Simulation summary

Ba2IrCu [Amm2] was studied in DFT (r2SCAN), where its absorption cross section per unit volume of a small sphere in water from 400 to 700 nm equals 16 μm²/μm³ and its absorption cross section per unit volume of a small sphere in water from 700 to 1350 nm equals 6.8 μm²/μm³. monoclinic FeIrTe<sub>4</sub> [P2<sub>1</sub>/c] was studied in DFT (r2SCAN), where its N(E<sub>F</sub>) with SOC equals 0.15 per eV per atom. orthorhombic CoPt<sub>2</sub>Zn [Pmmm] was studied in DFT (r2SCAN), where its Fermi-level DOS projected onto Co 3d orbitals (per eV per Co atom) equals 0.58, its Fermi-level DOS projected onto Pt 5d orbitals (per eV per Pt atom) equals 0.20 and its Fermi-level DOS projected onto Zn 3d orbitals (per eV per Zn atom) equals 0.008. Y2Pd6Sn [P-3m1] was studied in DFT (r2SCAN), where its Sn 5p orbital occupancy per atom equals 2.7 and its normalized first moment of the occupied Sn 5p projected density of states about E<sub>F</sub> equals -3.84 eV.